Calculated properties

The reaction Ge-Ge + CH3OH → Ge-OCH3 + H-Ge of one molecule with one Ge-Ge bond in vitreous GeSe (one bond chosen as typical (2.6 Å), attacked Ge coordinated by 3 Se and 1 Ge, leaving Ge by 2 Se and 1 Ge, angles to the bond 94°, 103°) was studied in transition-state theory on r2SCAN+rVV10 (remark: not checked against measurements; a learned potential made the glass; may be several orders of magnitude too high; the attacked bond doesn't fully break; no tunnelling or back reaction), where its log10 of the rate constant in s⁻¹ from the pre-reaction complex at 25 °C equals -18.8 and its lg r at 25 °C (reaction frequency r per bond in s⁻¹, gas uptake equilibrated at 1 bar) equals -30.8.
H out-diffusion at the stepped Rh(211) surface (15.5 H atoms per nm² adsorbed (11 per cell), weakest-bound atom only, from its most stable site no deeper than 2.15 Å to the most stable adsorption site, remaining H left on the surface, over-the-barrier only) was studied in rev-vdW-DF2 + harmonic transition-state theory (remark: not checked against measurements), where its log10 k (k in s⁻¹) at 200 °C equals 10.5, its log10 k (k in s⁻¹) at 300 °C equals 10.9 and its log10 k (k in s⁻¹) at 400 °C equals 11.2.
inward diffusion of S at the Pd(111) surface (1.7 S atoms/nm², from its most stable site up to 2.15 Å deep to that 2.15 to 4.3 Å deep) was studied in rev-vdW-DF2 + harmonic transition-state theory (remark: not checked against measurements; a host atom moved far off its site; the saddle leads to a state with a displaced host atom), where its log10 k (k in s⁻¹) at 200 °C equals -4.6, its log10 k (k in s⁻¹) at 300 °C equals -1.5 and its log10 k (k in s⁻¹) at 400 °C equals 0.6.
Within RPBE + harmonic transition-state theory on rescaled rev-vdW-DF2 geometries and vibrations, N out-diffusion at the stepped Ru(10-15) surface (1.0 at./nm² of N, subsurface-to-surface migration between the most stable sites, starting depth up to 2.15 Å) (remark: the same calculation in rev-vdW-DF2 missed its lab check; almost no barrier, so only a formal rate) is found to have a log10 k (k in s⁻¹) at 200 °C of 13.0, a log10 k (k in s⁻¹) at 300 °C of 13.0 and a log10 k (k in s⁻¹) at 400 °C of 13.0.
Within rev-vdW-DF2 + harmonic transition-state theory, F out-diffusion at the Al/Co-terminated CoAl(110) surface (surface coverage of 4.4 F atoms per nm², 3 per supercell, most weakly adsorbed atom going from its most favorable site no deeper than 2.15 Å to its most favorable surface site, the rest left on the surface) (remark: not checked against measurements) is found to have a log10 k (k in s⁻¹) at 200 °C of 12.4, a log10 k (k in s⁻¹) at 300 °C of 12.5 and a log10 k (k in s⁻¹) at 400 °C of 12.6.
Within rev-vdW-DF2 + harmonic transition-state theory, N in-diffusion at Al/Ni-terminated NiAl(110) (10.0 nitrogen adatoms per square nanometer (7 per cell), all left on the surface but the most weakly bound, which moves from its best surface site to its best buried site no deeper than 2.15 Å) (remark: not checked against measurements; the layer reconstructs the surface, and other reconstructions may be lower; metastable, as a structure with a displaced host atom lies over 1 eV lower) is found to have a log10 k (k in s⁻¹) at 200 °C of -4.1, a log10 k (k in s⁻¹) at 300 °C of -1.2 and a log10 k (k in s⁻¹) at 400 °C of 0.9.
Within transition-state theory on r2SCAN+rVV10, the reaction In-O + NH3 → In-NH2 + H-O of one molecule with one In-O bond in amorphous InGaZnO4 (at one 2.13 Å bond picked as typical, with the attacked In bonded to 5 O, and the leaving O to 1 Ga, 2 Zn and 1 In at angles of 110°, 114° and 116° to the bond) (remark: not checked against measurements; a learned potential made the glass; other bonds change too; the search is unsure in glasses with a metal; includes the molecule's move from another atom, where it may react more easily; rough, as the saddle's unstable mode wasn't resolved; no tunnelling or back reaction) is found to have a log10 of the rate constant in s⁻¹ from the pre-reaction complex at 400 °C of -2.0 and a log10 of the rate constant in s⁻¹ from the pre-reaction complex at 900 °C of 4.4.